DFT results

| Crystal | Symmetry | Case | Method | Result |
|---|---|---|---|---|
| monoclinic YLaO₃ | P2₁/m, monoclinic | (010) slab, film 7.6 angstroms in thickness | PBE | conduction band minimum below the vacuum level 1.38 eV |
| monoclinic AlSc₂GaB₂N₆ | Cm, monoclinic | - | vdW-DF-cx | electron effective mass m* 2.63 mₑ |